Simulation summary

formula; symmetry; functional; calculated electronic band gap [eV]
matlockite-type calcium hydride bromide; -; HSE06; 5.19
TiOsAs; P4/nmm, No. 129; HSE06; 0.00